Within r2SCAN+rVV10, Hf6BeSb2 [P-62m] is found to have a surface energy of the most stable facet and termination of 1.60 J/m^2 and a work function of the most stable termination of the lowest-energy surface of 4.07 eV.

Within r²SCAN, rock-salt CTa is found to have a surface energy of the most stable facet and termination of 1.61 J/m^2 and a work function of the most stable termination of the lowest-energy surface of 3.58 eV.

Within r²SCAN, orthorhombic Ni$_5$PbSc$_{12}$ [#71] is found to have a surface energy of the most stable facet and termination of 1.19 J/m^2.

Within r²SCAN, tetragonal HfN$_4$Sc$_4$ [#87] is found to have a surface energy of the most stable facet and termination of 1.40 J/m^2 and a work function of the most stable termination of the lowest-energy surface of 2.68 eV.

Within r2SCAN+rVV10, Y4MgS2 [Cmcm] is found to have a surface energy of the most stable facet and termination of 0.96 J/m^2 and a work function of the most stable termination of the lowest-energy surface of 3.23 eV.

tetragonal NbSi$_2$Zr$_2$ [#127] was studied in r²SCAN, where its surface energy of the most stable facet and termination equals 1.96 J/m^2 and its work function of the most stable termination of the lowest-energy surface equals 3.85 eV.

Within r²SCAN, Sc3Rh5B2 [P4/mbm] is found to have a surface energy of the most stable facet and termination of 2.15 J/m^2.

hexagonal GaSc$_3$ [#194] was studied in r²SCAN, where its surface energy of the most stable facet and termination equals 1.24 J/m^2 and its work function of the most stable termination of the lowest-energy surface equals 3.49 eV.

monoclinic AsGe$_3$Te$_6$ [#11] was studied in r2SCAN+rVV10, where its surface energy of the most stable facet and termination equals 0.24 J/m^2 and its work function of the most stable termination of the lowest-energy surface equals 4.74 eV.

α-Fe$_2$O$_3$ [#167] was studied in r2SCAN+rVV10, where its surface energy of the most stable facet and termination equals 1.48 J/m^2.

Within r²SCAN, tetragonal InMoTi$_2$ [#123] is found to have a surface energy of the most stable facet and termination of 1.20 J/m^2 and a work function of the most stable termination of the lowest-energy surface of 3.96 eV.

Within r²SCAN, tetragonal BaNbO$_6$SrZr [#99] is found to have a surface energy of the most stable facet and termination of 0.72 J/m^2.

orthorhombic Al$_3$LaNi$_2$ [#63] was studied in r²SCAN, where its surface energy of the most stable facet and termination equals 1.09 J/m^2.

TiMoRe2 [Fm-3m] was studied in r²SCAN, where its surface energy of the most stable facet and termination equals 3.27 J/m^2 and its work function of the most stable termination of the lowest-energy surface equals 4.75 eV.

Within r²SCAN, orthorhombic Al$_2$B$_2$Mn$_3$ [#65] is found to have a surface energy of the most stable facet and termination of 1.45 J/m^2.

rhombohedral Ca$_2$Ni$_7$ [#166] was studied in r²SCAN, where its surface energy of the most stable facet and termination equals 0.92 J/m^2 and its work function of the most stable termination of the lowest-energy surface equals 2.09 eV.

Within PBEsol, monoclinic C$_4$N$_3$Zr$_8$ [#12] is found to have a surface energy of the most stable facet and termination of 1.71 J/m^2 and a work function of the most stable termination of the lowest-energy surface of 2.80 eV.

Within r²SCAN, orthorhombic C$_5$Y$_4$ [#55] is found to have a surface energy of the most stable facet and termination of 0.88 J/m^2 and a work function of the most stable termination of the lowest-energy surface of 3.23 eV.

Within r²SCAN, tetragonal Bi$_2$MnZr$_4$ [#140] is found to have a surface energy of the most stable facet and termination of 0.77 J/m^2 and a work function of the most stable termination of the lowest-energy surface of 4.85 eV.

Within r2SCAN+rVV10, orthorhombic Cu$_2$GeSeTe$_2$ [#44] is found to have a surface energy of the most stable facet and termination of 0.43 J/m^2 and a work function of the most stable termination of the lowest-energy surface of 4.66 eV.

Within r²SCAN, monoclinic AsTe$_5$Zr$_4$ [#12] is found to have a surface energy of the most stable facet and termination of 0.05 J/m^2 and a work function of the most stable termination of the lowest-energy surface of 5.04 eV.

Within r²SCAN, Al3MnY2 [R-3m] is found to have a surface energy of the most stable facet and termination of 1.17 J/m^2 and a work function of the most stable termination of the lowest-energy surface of 3.17 eV.

orthorhombic Al$_5$Ti [#65] was studied in r²SCAN, where its surface energy of the most stable facet and termination equals 0.89 J/m^2 and its work function of the most stable termination of the lowest-energy surface equals 4.13 eV.

Within r²SCAN, tetragonal Ba$_2$O$_8$Ti$_3$Y [#123] is found to have a surface energy of the most stable facet and termination of 0.47 J/m^2.

orthorhombic Ge$_2$Zr [#63] was studied in r²SCAN, where its surface energy of the most stable facet and termination equals 1.13 J/m^2 and its work function of the most stable termination of the lowest-energy surface equals 4.70 eV.

orthorhombic CHfTa [#62] was studied in r²SCAN, where its surface energy of the most stable facet and termination equals 2.55 J/m^2.

Y5SnS4 [I4/m] was studied in r2SCAN+rVV10, where its surface energy of the most stable facet and termination equals 0.73 J/m^2 and its work function of the most stable termination of the lowest-energy surface equals 2.93 eV.

Within r²SCAN, tetragonal NiRhSn$_4$ [#123] is found to have a surface energy of the most stable facet and termination of 0.58 J/m^2 and a work function of the most stable termination of the lowest-energy surface of 4.50 eV.

rhombohedral Ca$_3$Mg$_2$Ni$_{13}$ [#166] was studied in r²SCAN, where its surface energy of the most stable facet and termination equals 0.80 J/m^2 and its work function of the most stable termination of the lowest-energy surface equals 2.76 eV.

Within r²SCAN, Zr6AlTe2 [P-62m] is found to have a surface energy of the most stable facet and termination of 0.51 J/m^2 and a work function of the most stable termination of the lowest-energy surface of 4.87 eV.

B2 CoFe was studied in r²SCAN, where its surface energy of the most stable facet and termination equals 2.67 J/m^2 and its work function of the most stable termination of the lowest-energy surface equals 4.92 eV.

tetragonal Co$_4$Pd$_3$ [#139] was studied in r²SCAN, where its surface energy of the most stable facet and termination equals 1.38 J/m^2 and its work function of the most stable termination of the lowest-energy surface equals 4.66 eV.